DFT results

Crystal  Space group  Theory  Lattice thermal conductivity at 300 K from the Slack model [W/m-K]
Ca15CoS16  I4/mmm  Slack's formula on r2SCAN's elastic constants  5.9